Computed values

formula & symmetry & theory & result \\
\hline
double perovskite Cs2NaBiF6 & - & DFT (r2SCAN) & magnetic moment 0.00 μB per atom \\
TaMnSb2 & P-3m1, trigonal & DFT (r2SCAN) & magnetic moment 0.96 μB per atom \\
Na2BeP & P4/nmm, tetragonal & DFT (r2SCAN) & shear modulus 15.7 GPa; Young's modulus 37.8 GPa \\
NiRhPtGe & Fmmm, orthorhombic & DFT (r2SCAN) & largest atomic moment 0.58 μB; magnetisation 0.20 T; size of the spin polarisation at Fermi level 37 %; lead of parallel spins over the best other order 8 meV per magnetic atom \\
LiMgB & P63/mmc, hexagonal & DFT (r2SCAN) & density 1.56 g/cm³; energy above competing phases 36 meV/atom; cohesive energy 3.28 eV/atom; states at Fermi level 0.20 per eV per atom \\
YCuMgS3 & Cmcm, orthorhombic & hybrid DFT (HSE06) & calculated least direct gap 2.29 eV \\
TiRuGe & Ima2, orthorhombic & DFT (r2SCAN) & magnetic moment 0.00 μB per atom \\
ordered HgI1.5Br0.5 & R3m, rhombohedral & hybrid DFT (HSE06) & calculated band gap 2.70 eV \\
Cr3TeBr6F & P3m1 & r2SCAN+rVV10 & volume 25.0 Å³ per atom \\
ZnSc2Te4 spinel & - & r2SCAN+rVV10 & magnetic moment 0.00 μB per atom \\
K4ThO4 & C2/m, monoclinic & hybrid DFT (HSE06) & calculated band gap 2.59 eV \\
Cs2WZn2As4 & P42/mcm, tetragonal & r2SCAN+rVV10 & formation energy -0.44 eV per atom \\